Calculated properties

formula	space group	case	theory	remark	result
C2 Hf3 N2 Zr1	P4mm, #99	-	SCAN	doubtful	average DOS within approximately ±0.4 eV of the Fermi level 0.178 states/eV per atom
Lu5 Sc1 Si1 Zn5	Cmm2, #35	-	vdW-DF-cx	-	average DOS within approximately ±0.4 eV of the Fermi level 0.677 states/eV per atom
φ-AgIn2	I4/mcm, #140	Be substituting for In, 1 out of 16	DFT-PBEsol	-	average DOS within approximately ±0.4 eV of the Fermi level 0.363 states/eV per atom
AlB2-type NbB2	P6/mmm, #191	As substituting for Nb, 1 out of 8	rev-vdW-DF2	-	average DOS within approximately ±0.4 eV of the Fermi level 0.318 states/eV per atom
N7 Ti6 Zr1	R-3m, #166	F substituting for N (site 1 of 4), 14.3% F-doped	SOGGA	-	average DOS within approximately ±0.4 eV of the Fermi level 0.477 states/eV per atom
Ag1 Al1 Ca1 Y1	F-43m, #216	neutral missing Ag atom, supercell of 32 atoms	r2SCAN+SOC	-	average DOS within approximately ±0.4 eV of the Fermi level 0.559 states/eV per atom
C7 Mo1 Nb4 Ta2	R-3m, #166	B substituting for C (site 2 of 4), 14.3% B-doped	optB88-vdW	-	average DOS within approximately ±0.4 eV of the Fermi level 0.405 states/eV per atom
C3 Hf5 N3 Zr1	Amm2, #38	neutral Zr on the Hf site (next to 4 C and 2 N), supercell of 24 atoms	DFT-HSE06	-	average DOS within approximately ±0.4 eV of the Fermi level 0.181 states/eV per atom
Ag2 Ti1	P6/mmm, #191	Cd substituting for Ag, 1 out of 18	vdW-DF2	-	average DOS within approximately ±0.4 eV of the Fermi level 0.830 states/eV per atom
AgRh3Ni5	Fmm2	-	r2SCAN+rVV10	-	average DOS within approximately ±0.4 eV of the Fermi level 1.011 states/eV per atom; spin polarisation in the vicinity of the Fermi level -54.70 %; largest on-site spin moment 0.943 μ_B
LuMn4Al8	C2/m	-	r2SCAN+rVV10	-	average DOS within approximately ±0.4 eV of the Fermi level 0.559 states/eV per atom
FeSi-type PdAl	-	-	vdW-DF-cx	-	average DOS within approximately ±0.4 eV of the Fermi level 0.273 states/eV per atom
Hf2Ag7Au	Amm2	-	DFT-PBEsol	doubtful: it relaxed to a cell whose proportions differ from the given one's by over 8%	average DOS within approximately ±0.4 eV of the Fermi level 0.511 states/eV per atom; energy of mixing ΔE_mix (reference states: HfAu4 and HfAg4, both in space group I4/mmm) 14.66 meV atom⁻¹
Au2 Nb3	I4/mmm, #139	Pt substituting for Nb (next to 2 Au and 12 Nb), 1 out of 15	TASK	-	average DOS within approximately ±0.4 eV of the Fermi level 0.656 states/eV per atom
Br1 Cl1 Co2 Te2	Pmm2, #25	neutral Te on the Co site (next to 2 Br and 4 Te), supercell of 24 atoms	DFT (LDA)	doubtful	average DOS within approximately ±0.4 eV of the Fermi level 0.742 states/eV per atom; total spin magnetic moment of the cell 0.002 μ_B
As1 Ga2 N1	R3m, #160	S substituting for N, 1 out of 7	WC	-	average DOS within approximately ±0.4 eV of the Fermi level 0.127 states/eV per atom
Ba2RhAgN	P4/mmm	-	DFT-r2SCAN	-	average DOS within approximately ±0.4 eV of the Fermi level 0.388 states/eV per atom; VRH shear modulus G 28.35 GPa; isotropic Young's modulus in the Voigt–Reuss–Hill (VRH) scheme 73.54 GPa; elastic stiffness coefficient c11 95.10 GPa; elastic stiffness coefficient c12 23.00 GPa; elastic stiffness coefficient c13 28.73 GPa
Co5Ag3	P3m1	Au substituting for Ag (site 2 of 3), 8.33% Au	DFT-r2SCAN	-	average DOS within approximately ±0.4 eV of the Fermi level 0.724 states/eV per atom; spin polarisation in the vicinity of the Fermi level -61.81 %; total spin magnetic moment of the cell 37.54 μ_B; largest on-site spin moment 2.043 μ_B
luzonite Cu3AsS4	-	Na substituting for As, 1 out of 4	DFT-r2SCAN	-	average DOS within approximately ±0.4 eV of the Fermi level 0.486 states/eV per atom
Ni1 Rh2 Ta1	I4/mmm, #139	neutral missing Ta atom, supercell of 32 atoms	SCAN+rVV10	-	average DOS within approximately ±0.4 eV of the Fermi level 1.086 states/eV per atom
Ti1 V3	Fm-3m, #225	neutral vanadium on the Ti site, supercell of 32 atoms	MGGAC	-	average DOS within approximately ±0.4 eV of the Fermi level 1.674 states/eV per atom
Ag1 Co2 S4	I4_1/amd, #141	B substituting for S, 1 out of 16	DFT-PBEsol	-	average DOS within approximately ±0.4 eV of the Fermi level 0.475 states/eV per atom
Ca2Nb3O8	C2/m	neutral Ca vacancy, 26-atom cell	DFT-PBEsol	-	average DOS within approximately ±0.4 eV of the Fermi level 0.173 states/eV per atom
Hf2 Se4 Ta1 Te2	P3m1, #156	neutral missing Se atom (site 3 of 4), supercell of 36 atoms	r2SCAN+D3(BJ)	-	average DOS within approximately ±0.4 eV of the Fermi level 0.388 states/eV per atom
Ca1 In1 N1	P4/nmm, #129	-	DFT-HSE06	-	average DOS within approximately ±0.4 eV of the Fermi level 0.126 states/eV per atom
Al1 As1 Ga1 N1	P222_1, #17	-	DFT (LDA)	-	average DOS within approximately ±0.4 eV of the Fermi level 0.167 states/eV per atom
A15 Ti3Ir	Pm-3n, #223	Li substituting for Ti, 1 out of 24	DFT-PBEsol	-	average DOS within approximately ±0.4 eV of the Fermi level 1.267 states/eV per atom
Mn2FeGa	Fm-3m	-	DFT-r2SCAN	-	average DOS within approximately ±0.4 eV of the Fermi level 0.712 states/eV per atom; spin polarisation in the vicinity of the Fermi level -7.77 %; largest on-site spin moment 3.283 μ_B
Bi1 Sb5 Sr8	I-4, #82	neutral O interstitial, supercell of 28 atoms	LAK	-	average DOS within approximately ±0.4 eV of the Fermi level 0.534 states/eV per atom
Ti2Ga	I4/mmm	Zr substituting for Ti, 1 in 18	DFT-HSE06	-	average DOS within approximately ±0.4 eV of the Fermi level 0.422 states/eV per atom
Hf3TiC2S2	P3m1	N substituting for C (next to 3 Hf and 3 Ti), 1 in 8	rev-vdW-DF2	-	average DOS within approximately ±0.4 eV of the Fermi level 0.267 states/eV per atom
RuNiCu2Al4	Amm2	neutral Ru vacancy, 32-atom cell	DFT-HSE06	-	average DOS within approximately ±0.4 eV of the Fermi level 0.227 states/eV per atom